{"formula": "Al1 F6 Ga1 Zn1", "sg": "No. 149", "xc": "r2SCAN", "me* [mₑ]": 0.62}
{"formula": "Bi5 Br1 O7", "sg": "No. 64", "xc": "r2SCAN+rVV10", "me* [mₑ]": 0.98}
{"formula": "Ba5 Cr1 N5", "sg": "No. 12", "xc": "r2SCAN+rVV10", "me* [mₑ]": 1.50}
{"formula": "La1 Mn1 Se3", "sg": "No. 14", "xc": "r2SCAN+rVV10", "me* [mₑ]": 0.56}